Within HSE06, Te substituting for Ru (Te_Ru) in FeSi-type RuSi (space group #198) (on 1 of 16 sublattice sites) (remark: doubtful: it includes the strain energy of another functional's geometry) is found to have a substitution energy of 6.51 eV.
Within HSE06, orthorhombic SrLa7(100) (space group #71) (thickness t = 5.5 Å) (remark: doubtful: it includes the strain energy of another functional's geometry) is found to have a surface energy of 0.74 J/m2.
Within HSE06, monoclinic Ag2In9Pb (space group #12) (well-separated dopants) (remark: doubtful: it includes the strain energy of another functional's geometry) is found to have an interaction energy of the pair (negative for attraction) of -0.096 eV.
tetragonal Ti5ZnGa2(100) (space group #139) (thickness t = 7.9 Å) was studied in r2SCAN, where its work function equals 3.99 eV.
Within HSE06, a neutral Cs vacancy (site 2 of 2) in Cs2GeSe4 (space group P-1) (28-atom cell) is found to have a calculated widest gap near the Fermi level of 2.511 eV and a calculated gap between filled and empty levels of 0.000 eV.
Within r2SCAN, the (001) surface of HfB (space group Cmcm) (8.0 Å film) is found to have a mean distance to the nearest neighbour of 2.118 Å, a distance between the film's outermost nuclei of 6.558 Å and a shortest distance between two atoms of 1.776 Å.
Within r2SCAN, Sc substituting for Sr (Sc_Sr) in cubic SrCa3Mg (space group #221) (on 1 of 6 sublattice sites) is found to have a density of states within about 0.4 eV of the Fermi level of 1.014 states/eV per atom.
Within HISS, W substituting for Pt (W_Pt) in fluorite-type PtAl2 (on 1 of 8 sublattice sites) is found to have a density of states within about 0.4 eV of the Fermi level of 0.370 states/eV per atom.
orthorhombic perovskite SrSnO3 (space group #62) was studied in HSE12s, where its calculated band gap equals 3.95 eV. As measured, SrSnO3 (Pnma) has a band gap of 4.16 eV.
As substituting for Ni (As_Ni) in tetragonal PdNiGe (space group #129) (on 1 of 8 sublattice sites) was studied in HISS, where its density of states within about 0.4 eV of the Fermi level equals 0.288 states/eV per atom.
tetragonal Cr6N2AsP (space group #121) was studied in r2SCAN (remark: doubtful), where its bulk modulus equals 176 GPa.
Within MACE-MPA-0 (machine-learned potential), Fe substituting for Ru (Fe_Ru) in rhombohedral TiTa3RuCo7 (space group #160) (on 1 of 4 sublattice sites) is found to have a substitution energy of -0.03 eV.
tetragonal SrAg3Ga(100) (space group #107) (thickness t = 9.4 Å) was studied in r2SCAN+SOC, where its work function equals 3.59 eV.
Within PBEsol, monoclinic Ba3RuPd4Au4 (space group #3) is found to have a formation energy of -0.38 eV/atom.
Within PBEsol, tetragonal VMn2Zn(110) (space group #123) (thickness t = 4.1 Å) (remark: doubtful) is found to have a work function of 4.72 eV.
Within PBEsol, orthorhombic Ba2AuCu (space group #38) is found to have a bulk modulus of 27 GPa.
Within HSE06, hexagonal MnGe(10-11) (space group #191) (thickness t = 10.8 Å) (remark: doubtful: it includes the strain energy of another functional's geometry) is found to have a surface energy of 0.97 J/m2.
Within r2SCAN, P substituting for S (P_S) (site 3 of 5) in monoclinic Mg3Cd3S5Te (space group #8) (on 1 of 15 sublattice sites) is found to have a lattice constant a of 15.58 Å, a lattice constant b of 4.096 Å, a lattice constant c of 9.965 Å, a mean distance from the doped site to its 4 nearest neighbours of 2.510 Å and a change in volume per atom of 0.117 %.
Within r2SCAN, O substituting for F (O_F) in scheelite-type LiScF4 (on 1 of 16 sublattice sites) is found to have a net spin moment of the cell of 1 μB and a largest spin moment on one atom of 0.826 μB.
Within HSE06, monoclinic In3Al4P2As5 (space group #8) is found to have a shear modulus (Hill average) of 39.29 GPa, a Young's modulus (Hill average) of 99.50 GPa, a Poisson's ratio (Hill average) of 0.266, a Vickers hardness (empirical estimate) of 5.934 GPa, a longitudinal speed of sound in a polycrystal of 5.339 km/s and a transverse speed of sound in a polycrystal of 3.014 km/s.
As substituting for Al (As_Al) (13-fold site) in cubic Ti6Ir7Al16 (space group #225) (on 1 of 16 sublattice sites) was studied in MACE-MPA-0 (machine-learned potential), where its substitution energy equals 1.39 eV.
rhombohedral Rb2ScInCl6 (space group #148) was studied in HSE06, where its lattice constant a equals 7.910 Å and its lattice constant c equals 18.19 Å.
Ir substituting for Pt (Ir_Pt) (site 3 of 3) in tetragonal V4Pt5Pd (space group #123) (dopant: Ir, 20%) was studied in mBEEF, where its density of states within about 0.4 eV of the Fermi level equals 0.745 states/eV per atom.
Within PBEsol, cubic ordered W0.5Mo0.5(111) (space group #227) (thickness t = 7.3 Å) is found to have a work function of 4.34 eV.
Within MACE-MPA-0 (machine-learned potential), Cu substituting for Zn (Cu_Zn) (site 2 of 2) in tetragonal Zr4NiZn3 (space group #123) (on 1 of 12 sublattice sites) is found to have a substitution energy of 0.35 eV.
Within LDA, rhombohedral ordered InP0.75Sb0.25(11-20) (space group #160) (thickness t = 8.5 Å) (remark: doubtful: it includes the strain energy of another functional's geometry) is found to have a surface energy of 0.61 J/m2.
tetragonal ordered In0.2Ga0.8As(100) (space group #119) (thickness t = 6.1 Å) was studied in HSE06, where its ionization energy equals 5.28 eV.
In substituting for Mg (In_Mg) in tetragonal Mg2TiSn (space group #123) (on 1 of 16 sublattice sites) was studied in GAM, where its density of states within about 0.4 eV of the Fermi level equals 0.702 states/eV per atom.
Within PBEsol, trigonal Ba3FeSb2O6 (space group #164) (remark: not the ground state; without LO-TO splitting) is found to have a highest zone-center phonon frequency of 512 cm-1.
trigonal Pd6S (space group #163) was studied in r2SCAN, where its lattice constant a equals 5.085 Å and its lattice constant c equals 9.578 Å.
A neutral H interstitial in La2AsTe (space group R-3m) (28-atom cell, from the pure elements) was studied in PBEsol, where its formation energy equals -0.14 eV.
Within optPBE-vdW, cubic Be3ZnTe4 (space group #215) is found to have a formation energy of -0.40 eV/atom.